Calculated properties

GaSiO3 (P-31m, trigonal) | AFQMC on cohesion (against r2SCAN) | auxiliary-field quantum Monte Carlo correction to the cohesive energy: 0.02 eV per atom
InSiSe3 (P-31m, trigonal) | AFQMC on cohesion (against r2SCAN) | auxiliary-field quantum Monte Carlo correction to the cohesive energy: 0.09 eV per atom
K2AlH4F (P4/mmm, tetragonal) | AFQMC on cohesion (against r2SCAN) | auxiliary-field quantum Monte Carlo correction to the cohesive energy: 0.00 eV per atom
Al2SiSe (I-42d, tetragonal) | AFQMC on cohesion (against r2SCAN) | auxiliary-field quantum Monte Carlo correction to the cohesive energy: 0.06 eV per atom
Li2SrSiS4 (I-42m, tetragonal) | AFQMC on cohesion (against r2SCAN) | auxiliary-field quantum Monte Carlo correction to the cohesive energy: 0.08 eV per atom
Rb2LiSbCl6 (Fm-3m, cubic) | AFQMC on cohesion (against r2SCAN) | auxiliary-field quantum Monte Carlo correction to the cohesive energy: 0.08 eV per atom
KInTe2 (I4/mcm, tetragonal) | AFQMC on cohesion (against r2SCAN+rVV10) | auxiliary-field quantum Monte Carlo correction to the cohesive energy: -0.12 eV per atom
InGaAsP (R3m, rhombohedral) | AFQMC on cohesion (against r2SCAN+rVV10) | auxiliary-field quantum Monte Carlo correction to the cohesive energy: -0.07 eV per atom
TlZnF3 (Pm-3m) | AFQMC on cohesion (against r2SCAN) | auxiliary-field quantum Monte Carlo correction to the cohesive energy: 0.01 eV per atom
K2CdZnF6 (P4/mmm, tetragonal) | AFQMC on cohesion (against r2SCAN) | auxiliary-field quantum Monte Carlo correction to the cohesive energy: -0.04 eV per atom
ZrGe2O6 (P-31m, trigonal) | AFQMC on cohesion (against r2SCAN) | auxiliary-field quantum Monte Carlo correction to the cohesive energy: 0.06 eV per atom
Li2SiO3 (Cmc21, orthorhombic) | AFQMC on cohesion (against r2SCAN) | auxiliary-field quantum Monte Carlo correction to the cohesive energy: 0.04 eV per atom
Si2BP (I-42d, tetragonal) | AFQMC on cohesion (against r2SCAN+rVV10) | auxiliary-field quantum Monte Carlo correction to the cohesive energy: -0.13 eV per atom
K3GaF6 (Fm-3m) | AFQMC on cohesion (against r2SCAN) | auxiliary-field quantum Monte Carlo correction to the cohesive energy: 0.00 eV per atom
NaGe2N3 (Cmc21, orthorhombic) | AFQMC on cohesion (against r2SCAN) | auxiliary-field quantum Monte Carlo correction to the cohesive energy: 0.09 eV per atom
BaBe3O4 (P-62c, hexagonal) | AFQMC on cohesion (against r2SCAN) | auxiliary-field quantum Monte Carlo correction to the cohesive energy: -0.11 eV per atom
Cu2MgSnTe4 (I-42m, tetragonal) | AFQMC on cohesion (against r2SCAN+rVV10) | auxiliary-field quantum Monte Carlo correction to the cohesive energy: -0.19 eV per atom
LiCuIn2S4 (I-4, tetragonal) | AFQMC on cohesion (against r2SCAN) | auxiliary-field quantum Monte Carlo correction to the cohesive energy: 0.08 eV per atom
thortveitite-type In2Ge2O7 (C2/m) | AFQMC on cohesion (against r2SCAN) | auxiliary-field quantum Monte Carlo correction to the cohesive energy: 0.04 eV per atom
BeGaPSe (R3m) | AFQMC on cohesion (against r2SCAN) | auxiliary-field quantum Monte Carlo correction to the cohesive energy: 0.06 eV per atom
SrAlSiN3 (P21, monoclinic) | AFQMC on cohesion (against r2SCAN) | auxiliary-field quantum Monte Carlo correction to the cohesive energy: 0.01 eV per atom
KZnAsO4 (I-4, tetragonal) | AFQMC on cohesion (against r2SCAN) | auxiliary-field quantum Monte Carlo correction to the cohesive energy: 0.02 eV per atom
Li4CdO3 (Imm2, orthorhombic) | AFQMC on cohesion (against r2SCAN) | auxiliary-field quantum Monte Carlo correction to the cohesive energy: 0.05 eV per atom
SrZn2As2 (P-3m1) | AFQMC on cohesion (against r2SCAN) | auxiliary-field quantum Monte Carlo correction to the cohesive energy: -0.05 eV per atom
AgMg2InTe4 (I-42m, tetragonal) | AFQMC on cohesion (against r2SCAN+rVV10) | auxiliary-field quantum Monte Carlo correction to the cohesive energy: -0.13 eV per atom
Cu2GaBS4 (I-4, tetragonal) | AFQMC on cohesion (against r2SCAN+rVV10) | auxiliary-field quantum Monte Carlo correction to the cohesive energy: -0.16 eV per atom
LiBeBO3 (P-1, triclinic) | AFQMC on cohesion (against r2SCAN) | auxiliary-field quantum Monte Carlo correction to the cohesive energy: -0.06 eV per atom
SrSc2F8 (I-42m, tetragonal) | AFQMC on cohesion (against r2SCAN) | auxiliary-field quantum Monte Carlo correction to the cohesive energy: -0.04 eV per atom
Rb2As3 (Fmmm) | AFQMC on cohesion (against r2SCAN) | auxiliary-field quantum Monte Carlo correction to the cohesive energy: -0.01 eV per atom
ZnGaPS (Pmm2, orthorhombic) | AFQMC on cohesion (against r2SCAN) | auxiliary-field quantum Monte Carlo correction to the cohesive energy: 0.05 eV per atom
Ba3Sn2O7 (I4/mmm) | AFQMC on cohesion (against r2SCAN) | auxiliary-field quantum Monte Carlo correction to the cohesive energy: -0.05 eV per atom
rock salt CdO | AFQMC on cohesion (against r2SCAN) | auxiliary-field quantum Monte Carlo correction to the cohesive energy: 0.01 eV per atom